Simulation summary

compound & symmetry & case & theory & volume per atom [A^3/atom] \\
\hline
CsPt$_{2}$Se$_{3}$ (cesium platinum selenide) & R$\bar{3}$m & P = 2 GPa & PET-MAD-S 1.6 (machine-learned potential) & 26.8 \\